Simulation summary

ωB97M-V/SMD//B3LYP-D4 with no outer waters run on formation of [B(C₆H₅O₇)(OH)]⁻ and 3 H₂O from [B(OH)₄]⁻ and C₆H₈O₇ in water, ligand, in any protonation state: citrate (remark: not checked against measurements, and ωB97M-V/SMD's mean absolute error on binding constants is 9.3 log units) finished: log K at 25 °C = 15.1, ΔG°_rxn(25 °C) = -86.3 kJ mol⁻¹
ωB97M-V/SMD//B3LYP-D4 with no outer waters run on ligand-exchange equilibrium [WO₂(C₂H₄NO₂)(OH)₂]⁻ + C₂H₅NO₂ ⇌ [WO₃(C₂H₄NO₂)(C₂H₅NO₂)]⁻ + H₂O in water, ligand, in any protonation state: glycinate (remark: not checked against measurements, and ωB97M-V/SMD's mean absolute error on binding constants is 9.3 log units) finished: log K at 25 °C = -1.2, ΔG°_rxn(25 °C) = 6.6 kJ mol⁻¹
ωB97M-V/C-PCM//B3LYP-D4 with no outer waters run on the aqueous equilibrium [WO4]²⁻ + C2H6O2 ⇌ [WO3(C2H4O2)(H2O)]²⁻, ligand, in any protonation state: ethylene glycol (remark: not checked against measurements, and ωB97M-V/SMD's mean absolute error on binding constants is 9.3 log units) finished: log K at 25 °C = -6.6
r²SCAN-D4/SMD//B3LYP-D4 with 12 explicit outer waters run on reaction of [TiO(H₃PO₄)(H₂O)₄]²⁺ with H₃PO₄ in water to give [Ti(H₂PO₄)(H₃PO₄)(OH)(H₂O)₃]²⁺ and H₂O, ligand, in any protonation state: phosphate (remark: not checked against measurements, and ωB97M-V/SMD's mean absolute error on binding constants is 2.5 log units) finished: log K at 25 °C = 1.5
r²SCAN-D4/SMD//B3LYP-D4 with no outer waters run on ligand-exchange equilibrium [Sb(OH)₆]⁻ + H₄SiO₄ ⇌ [Sb(H₃SiO₄)(OH)₅]⁻ + H₂O in water, ligand, in any protonation state: silicate (remark: not checked against measurements, and ωB97M-V/SMD's mean absolute error on binding constants is 9.3 log units) finished: log K at 25 °C = 2.6